MgPb4Te2S2Se (No. 12)
functional: r2SCAN+rVV10
hole mass (harmonic mean over directions): 0.182 m_e